{"formula": "orthorhombic Cr3GeC", "sg": "#63", "xc": "r²SCAN", "net moment [μB per atom]": 0.00}
{"formula": "monoclinic tetraphosphorus nonasulfide", "sg": "#14", "xc": "r2SCAN+rVV10", "net moment [μB per atom]": 0.00}
{"formula": "zircon-type yttrium arsenate", "sg": "#141", "xc": "r²SCAN", "net moment [μB per atom]": 0.00}
{"formula": "orthorhombic CoAgPO4", "sg": "#62", "xc": "r2SCAN+U+rVV10", "net moment [μB per atom]": 0.00}